Simulation summary

## A-lanthana, nitrogen-for-oxygen substitution next to a germanium-for-lanthanum substitution, charge +3, spin 1/2, on the O site with 4 La at a mean 2.39 Å, about C1 symmetry, nucleus: La with 6 O at 2.29 to 2.76 Å and 1 N at 2.71 Å, 2.71 Å from the atom with the most spin
r2SCAN on HSE06 geometries results
remark: the isotropic part lacks core polarization
isotropic part of the ¹³⁹La hyperfine tensor: -3.88 MHz
anisotropic HF constant b of ¹³⁹La (defined by A∥ = a + 2b): 4.35 MHz